Simulation summary

Q: What does r2SCAN+rVV10 give for TaNbS in P4/nmm?
A: The ρ is 10.03 g/cm3, the energy above the convex hull of competing phases is -6 meV per atom, the E_coh is 6.85 eV atom⁻¹ and the total density of states (TDOS) at EF is 0.59 per eV per atom.

Q: What does PBE give for EuMgPd in Pnma, no. 62?
A: The ρ is 6.60 g/cm3, the energy above the convex hull of competing phases is -34 meV per atom, the E_coh is 3.00 eV atom⁻¹ and the total density of states (TDOS) at EF is 0.67 per eV per atom.

Task: estimate the r2SCAN result for PdO₂ in P4₂/mnm, no. 136.
Answer: ρ 7.16 g/cm3, energy above the convex hull of competing phases 47 meV per atom, E_coh 3.66 eV atom⁻¹ and total density of states (TDOS) at EF 0.64 per eV per atom
Measurements on it find a density of 7.44 g/cm³ (rutile, powder, pycnometric).

Task: estimate the r2SCAN+rVV10 result for Be₅B₂C₂ in P3m1, no. 156.
Answer: ρ 2.49 g/cm3 and E_coh 5.42 eV atom⁻¹